Simulation summary

[r2SCAN meta-GGA] tetragonal TaTiHf₂N (P4/mmm): lattice constant a = 4.475 Å, lattice constant c = 4.111 Å
[r2SCAN meta-GGA] cubic Rh₃Cr (Pm3̄m), iron substitutional on chromium (Fe_Cr), 1 in every 8 substituted: substitution energy = 0.31 eV